DFT-r2SCAN run on CsF7Lu2 in R-3m finished: crystal density = 6.34 g cm⁻³, energy above the convex hull of competing phases = 85 meV/atom, cohesive energy = 5.61 eV per atom
DFT-PBE run on ScSnS2Br in Pnma finished: computed band gap = 1.27 eV